{"compound": "CdAt2", "space_group": "R-3m", "method": "PET-MAD-S 1.6+D3(BJ) (machine-learned potential)", "elastic stiffness constant C44 [GPa]": 8.78, "Voigt-Reuss-Hill Poisson ratio ν_VRH": 0.284}
{"compound": "SnRhTi", "space_group": "P63/mmc", "system": "using the TiRhGe cell parameters", "method": "OFR2", "average DOS within approximately ±0.2 eV of the Fermi level [states/eV per atom]": 0.602}
{"compound": "PbBaSr2S4", "space_group": "P2/m", "method": "rev-vdW-DF2", "remark": "doubtful: it includes the strain energy of another functional's geometry", "ΔEf [eV atom⁻¹]": -1.90}
{"compound": "InRu3V2", "space_group": "P4/mmm", "method": "OFR2", "average DOS within approximately ±0.2 eV of the Fermi level [states/eV per atom]": 1.019}